Computed values

Calculations on Rb2ZnH4 (No. 139) with PET-MAD-S 1.6 (machine-learned potential) yield a G_VRH of 13.72 GPa, a modulus of elasticity (Hill average) of 33.35 GPa, an elastic constant C11 of 36.89 GPa, an elastic constant C12 of 11.48 GPa, an elastic constant C13 of 11.09 GPa and an elastic constant C33 of 34.98 GPa.
With MACE-MPA-0 (machine-learned potential), we obtain for YNi2Al (No. 194) a G_VRH of 48.55 GPa, a modulus of elasticity (Hill average) of 122.3 GPa, an elastic constant C11 of 166.9 GPa, an elastic constant C12 of 66.44 GPa, an elastic constant C13 of 46.01 GPa and an elastic constant C33 of 124.7 GPa.
Calculations on CsRbCa2Bi2 (No. 99) with DFT-PBEsol yield a G_VRH of 8.95 GPa, a modulus of elasticity (Hill average) of 22.88 GPa, an elastic constant C11 of 35.13 GPa, an elastic constant C12 of 5.33 GPa and an elastic constant C13 of 11.81 GPa.
Calculations on GaNbO4 (No. 12) with PET-OMAD-S (machine-learned potential) yield a G_VRH of 60.17 GPa, a modulus of elasticity (Hill average) of 161.7 GPa, a ν_H of 0.344, a polycrystalline P-wave velocity of 7.094 km/s, a v_t (polycrystal) of 3.459 km/s and a Debye temperature derived from elastic moduli of 498.9 K.
With MACE-MPA-0 (machine-learned potential), we obtain for Ba2Cd2Au4ZnAg (No. 21) a G_VRH of 14.96 GPa, a modulus of elasticity (Hill average) of 40.66 GPa, a maximum zone-centre vibrational frequency of the computational cell of 126.3 1/cm, an alloy formation enthalpy from the I-4m2 parent compounds BaCdAu2Ag and BaCdAu2Zn of -4.474 meV per atom, a ν_H of 0.359 and a polycrystalline P-wave velocity of 2.677 km/s.
Calculations on Nb6IrSn (No. 200) with PET-MAD-S 1.6 (machine-learned potential) yield a G_VRH of 60.02 GPa, a modulus of elasticity (Hill average) of 159.0 GPa, an elastic constant C11 of 258.4 GPa, an elastic constant C12 of 97.77 GPa, an elastic constant C44 of 49.31 GPa and a ν_H of 0.325.
Calculations on Mg4Rh4PbSi3 (No. 107) with PET-MAD-S 1.6 (machine-learned potential) yield a G_VRH of 42.23 GPa, a modulus of elasticity (Hill average) of 110.1 GPa, an elastic constant C11 of 186.7 GPa, an elastic constant C12 of 30.18 GPa, an elastic constant C13 of 64.83 GPa and an elastic constant C33 of 148.9 GPa.
With PET-MAD-S 1.6 (machine-learned potential), we obtain for Hg4SeTe3 (No. 115) a G_VRH of 10.94 GPa, a modulus of elasticity (Hill average) of 30.06 GPa, an elastic constant C11 of 60.08 GPa, an elastic constant C12 of 22.91 GPa, an elastic constant C13 of 36.18 GPa and an elastic constant C33 of 48.08 GPa.
With DFT (LDA), we obtain for NaCaP (F-43m) a G_VRH of 25.54 GPa, a modulus of elasticity (Hill average) of 64.00 GPa, an elastic constant C11 of 83.35 GPa, an elastic constant C12 of 23.05 GPa and an elastic constant C44 of 22.86 GPa.
Calculations on Ba4Si3GeO12 (No. 1) with MACE-MPA-0 (machine-learned potential) yield a G_VRH of 27.70 GPa, a modulus of elasticity (Hill average) of 70.59 GPa, a maximum zone-centre vibrational frequency of the computational cell of 972.1 1/cm, an alloy formation enthalpy from the P212121 parent compounds BaSiO3 and BaGeO3 of 1.869 meV per atom, a ν_H of 0.274 and a polycrystalline P-wave velocity of 4.514 km/s.
With DFT-PBEsol, we obtain for Sr2ScTaO6 (No. 123) a G_VRH of 98.98 GPa, a modulus of elasticity (Hill average) of 247.2 GPa, an elastic constant C11 of 281.4 GPa, an elastic constant C12 of 119.1 GPa and an elastic constant C13 of 80.10 GPa.
Calculations on LiBeZrAu (No. 216) with PET-MAD-S 1.6 (machine-learned potential) yield a G_VRH of 19.77 GPa, a modulus of elasticity (Hill average) of 56.06 GPa, an elastic constant C11 of 128.1 GPa, an elastic constant C12 of 106.5 GPa, an elastic constant C44 of 29.67 GPa and a ν_H of 0.418.